Formula; Case; Functional; Remark; Result
the reaction Ru(tmm)(CO)2* → Ru(CO)2* + tmm* on Ru(0001); tmm: trimethylenemethane; optB88-vdW//rev-vdW-DF2; "the same calculation in rev-vdW-DF2 missed its lab check; the saddle has no imaginary mode on a rigid slab"; activation barrier from the adsorbed reactant 0.65 eV
CH₃NH* dissociation to CH₃N* + H* at the (111) surface of molybdenum; -; rev-vdW-DF2; this method missed its lab check; activation barrier from the adsorbed reactant 0.96 eV
decomposition of adsorbed CH₃C to adsorbed CH₃ and adsorbed atomic carbon on Si-terminated NiSi₂(111); -; RPBE//rev-vdW-DF2; a stray imaginary mode, so a lower structure may lie near; activation barrier from the adsorbed reactant 2.18 eV
scission of surface-bound CH₃C(CH)O into surface-bound CH₃CO and CH on Ir(211); -; optB88-vdW//rev-vdW-DF2; the same calculation in rev-vdW-DF2 missed its lab check; activation barrier from the adsorbed reactant 1.09 eV
Al–ligand bond scission in adsorbed Al(CH₃CH(CH₂)CH₃)3Br yielding surface-bound Al(CH₃CH(CH₂)CH₃)2Br and CH₃CH(CH₂)CH₃ fragments on Al/Sc-terminated Al₃Sc(111); -; rev-vdW-DF2; this method missed its lab check; activation barrier from the adsorbed reactant 0.59 eV
the reaction CH2NH* → CHNH* + H* on Si-terminated IrSi(011) (axes b < a < c); -; optB88-vdW//rev-vdW-DF2; the same calculation in rev-vdW-DF2 missed its lab check; "activation barrier from the adsorbed reactant 0.48 eV; energy of the transition state relative to the gas-phase reactant -1.15 eV"
the reaction Rh(cod)(Cp)* → Rh(cyclo[CCHCHCHCH])(cod)* + H* on Rh(111) precovered with 3.8 NH per nm²; 1.57 nm² cell, cod: 1,5-cyclooctadiene; optB88-vdW//rev-vdW-DF2; the same calculation in rev-vdW-DF2 missed its lab check on clean surfaces' barriers; activation barrier from the adsorbed reactant 0.34 eV
reaction Ta((CH3)3CN)(N(CH3)2)2* → Ta((CH3)3CN)(N(CH3)2)* + N(CH3)2* on Si-terminated TaSi2(10-12); -; RPBE//rev-vdW-DF2; "the barrier may be too low, as DFT didn't follow the whole path; the top lies below the separated reactants or products"; activation barrier from the adsorbed reactant -0.03 eV
SiFN(CH₃)₂_ads → SiN(CH₃)₂_ads + F_ads on silicon-terminated NbSi₂(101̄2); -; rev-vdW-DF2; this method missed its lab check; activation barrier from the adsorbed reactant 0.93 eV
WI₂* dissociation to WI* + I* at the (110) surface of tungsten; -; optB88-vdW//rev-vdW-DF2; "the same calculation in rev-vdW-DF2 missed its lab check; a bond is so stretched that an adsorbate may be little more than its pieces; the path may not begin at the reactant's pose"; activation barrier from the adsorbed reactant 0.41 eV
the reaction CH2NH* → CH2* + NH* on Si-terminated hexagonal MoSi2(10-11); -; r2SCAN+rVV10//rev-vdW-DF2; the same calculation in rev-vdW-DF2 missed its lab check; "activation barrier from the adsorbed reactant 1.53 eV; energy of the transition state relative to the gas-phase reactant -0.84 eV"
cyclo[CH(SiCl)CHCHCHCH](a) → cyclo[CH(Si)CHCHCHCH](a) + Cl(a) step on a Mo₃Si(110) slab with Si termination; -; optB88-vdW//rev-vdW-DF2; the same calculation in rev-vdW-DF2 missed its lab check; activation barrier from the adsorbed reactant 0.52 eV
CH₃N(CH₃)CH₂CHN(CH₃)CH₃* dissociation to CH₃N(CH₃)CHCHN(CH₃)CH₃* + H* at the (0001) surface of cobalt; -; rev-vdW-DF2; this method missed its lab check; activation barrier from the adsorbed reactant 0.43 eV
CH₃CH(CH₂)CH₃ ligand loss from Al(CH₃CH(CH₂)CH₃)F* to give AlF* and CH₃CH(CH₂)CH₃* on the Al-terminated (100) surface of RuAl; -; rev-vdW-DF2; this method missed its lab check; activation barrier from the adsorbed reactant 0.77 eV
Al(N(CH₃)₂)F₂* → AlF₂* + N(CH₃)₂* on the Al-terminated Al₃Ti(110) surface; -; r2SCAN+rVV10//rev-vdW-DF2; the same calculation in rev-vdW-DF2 missed its lab check; "activation barrier from the adsorbed reactant 1.04 eV; energy of the transition state relative to the gas-phase reactant -1.71 eV"
breakup of the adsorbed acetylacetonate complex Al(CH₃CH(CH₂)CH₃)(acac) into the adsorbates Al(acac) and CH₃CH(CH₂)CH₃ on aluminum/nickel-terminated NiAl(110); acac: acetylacetonate; RPBE//rev-vdW-DF2; -; activation barrier from the adsorbed reactant 0.68 eV
Co(CH₂CHCH₂)_ads → Co(CH₂CHCH)_ads + H_ads on silicon-terminated CoSi₂(111); -; r2SCAN+rVV10//rev-vdW-DF2; the same calculation in rev-vdW-DF2 missed its lab check; activation barrier from the adsorbed reactant 1.18 eV
bond cleavage in Mo(NH₃)(OH)* yielding MoO(NH₃)* and H* on the Mo/N-terminated (001) facet of β-phase Mo₂N; -; optB88-vdW//rev-vdW-DF2; the same calculation in rev-vdW-DF2 missed its lab check; activation barrier from the adsorbed reactant 0.99 eV
Al(CH₃)₂F_ads → Al(CH₃)₂_ads + F_ads on aluminum-terminated Al₃Ta(110); -; RPBE//rev-vdW-DF2; -; "activation barrier from the adsorbed reactant 0.59 eV; energy of the transition state relative to the gas-phase reactant -0.18 eV"
bond cleavage in Ta(CH₃)(NH₂)Cl₂* yielding Ta(CH₃)(NH)Cl₂* + H* on ε-TaN(101̄1) terminated by N atoms; -; RPBE//rev-vdW-DF2; -; activation barrier from the adsorbed reactant 1.04 eV
splitting of surface-bound SiCl₂I into surface-bound SiCl₂ and one iodine adatom on the silicon/titanium-terminated (131) face of C54 TiSi₂ (a-axis shortest, c-axis longest); -; r2SCAN+rVV10//rev-vdW-DF2; the same calculation in rev-vdW-DF2 missed its lab check; activation barrier from the adsorbed reactant 0.59 eV
reaction Si(CH3)(OCH(CH2N(CH3)2)(CH3))* → SiOCH(CH2N(CH3)2)(CH3)* + CH3* on Ni(111); -; RPBE//rev-vdW-DF2; -; activation barrier from the adsorbed reactant 1.06 eV
Cu(111): CuO(acac)* -> CuO* + acac*; acac: acetylacetonate; rev-vdW-DF2; "this method missed its lab check; an earlier saddle may be higher"; activation barrier from the adsorbed reactant 0.89 eV
elementary step Ti(C₂H₅)I₃* → Ti(C₂H₄)I₃* + H* on the Al-terminated (110) surface of γ-TiAl; -; RPBE//rev-vdW-DF2; "may include the slab's own magnetism; further bonds break past the saddle"; activation barrier from the adsorbed reactant 0.86 eV
elementary step CN* → C* + N* on NiSi(111) (Ni/Si-terminated); -; RPBE//rev-vdW-DF2; -; activation barrier from the adsorbed reactant 1.79 eV
the reaction Al(Me-amd)(C2H5)2* → Al(Me-amd)(C2H5)* + C2H5* on Al/Co-terminated CoAl(110); Me-amd: N,N'-dimethylacetamidinate; r2SCAN+rVV10//rev-vdW-DF2; "the same calculation in rev-vdW-DF2 missed its lab check; the slab's lower magnetic state isn't used"; "activation barrier from the adsorbed reactant 0.14 eV; energy of the transition state relative to the gas-phase reactant -2.05 eV"
reaction dmap* → CH3N(CH3)CH2CH(CH2)O* + H* on Al-terminated θ-CuAl2(001); dmap: 1-dimethylamino-2-propoxide; rev-vdW-DF2; this method missed its lab check; activation barrier from the adsorbed reactant 1.63 eV
*AlCl₂ → *AlCl + *Cl on the Al/Rh-terminated RhAl(110) facet; -; RPBE//rev-vdW-DF2; -; activation barrier from the adsorbed reactant 0.21 eV
splitting off of C from adsorbed CNH₂, leaving adsorbed NH₂, on Si-terminated tetragonal WSi₂(112); -; RPBE//rev-vdW-DF2; the surface itself rearranges; activation barrier from the adsorbed reactant 1.00 eV